Task: estimate the r2SCAN result for Mn6AlGaC2 (P4/mmm).
Answer: magnetization M 1.63 μB per atom

Task: estimate the HSE06 result for C1 Cr1 Hf1 N1 (P4/mmm).
Answer: magnetization M 0.67 μB per atom